DFT results

## CaPuO2I (space group P21/m)
r²SCAN results
formation energy: -2.92 eV per atom

## Tl4Np3PuTe8 (space group R-3m)
r2SCAN+rVV10 results
formation energy: -1.02 eV per atom

## Hf2FeNiIr2Al2 (space group P-4m2)
r²SCAN results
formation energy: -0.79 eV per atom

## CaGa2GeO6 (space group C2/c)
r²SCAN results
formation energy: -2.25 eV per atom